formula  symmetry  functional  result  lab value
TiOS  P21/m  DFT-HSE06  calculated lowest direct bandgap 1.59 eV; calculated E_g^SOC 1.54 eV  -
Ga2Al2Sb2O9  Pbam  DFT-r2SCAN  K/μ 1.72; longitudinal speed of sound 6.34 km s⁻¹; shear sound velocity 3.63 km s⁻¹; average speed of sound 4.03 km s⁻¹; Debye temperature T_D 522 K; minimum lattice thermal conductivity 1.4 W m⁻¹ K⁻¹  -
LaFeAl3  Pm-3m  DFT-r2SCAN  mean atomic spin moment of iron including its induced spin density 0.73 μB  -
Sr3Ga2GeSi  Imm2  DFT-r2SCAN  L* 71; CIELAB a* -2; CIELAB b* (+ yellow, − blue) -3; C*_ab 4  -
Pd9GaSn2  P4/mmm  DFT-r2SCAN  D(E_F) with spin-orbit interaction 0.62 per eV per atom  -
Mg2NiIr3Ge4  P-4m2  DFT-r2SCAN  L* 81; CIELAB a* -4; CIELAB b* (+ yellow, − blue) 6; C*_ab 7  -
NaBaB9O15  R3c  DFT-r2SCAN  mean Bader atomic volume of sodium 8.7 Å^3; mean Bader atomic volume of barium 26.0 Å^3; mean Bader atomic volume of boron 1.5 Å^3; mean Bader atomic volume of oxygen 16.6 Å^3  -
CrGeTe3  Cmc21  DFT-HSE06  calculated bandgap energy 0.0 eV  CrGeTe3 (phase not stated): band gap 0.86 eV (77 K, at surface of bulk sample, scanning tunnelling spectroscopy)
Se2O2F2  C2  r2SCAN+rVV10  minimum Se–O interatomic distance 1.65 Å; minimum Se–F interatomic distance 1.80 Å  -
K2PrBiS4  P2/m  r2SCAN+rVV10 shifted to the HSE06 gap  refractive index n for 589 nm light polarised almost normal to the a–b plane 2.46; principal refractive index at 589 nm (3° from a) 2.70; refractive index for 589 nm light polarised parallel to the b-axis 2.74  -
La8CuIn2  C2/m  DFT-r2SCAN  average partial charge on lanthanum by Bader partitioning 0.65 e; average partial charge on copper by Bader partitioning -1.69 e; average partial charge on indium by Bader partitioning -1.74 e  -
FeIr3Ga2  P4/mmm  DFT-r2SCAN  log-log slope of magnetic moment versus volume 0.37; bulk modulus 251 GPa  -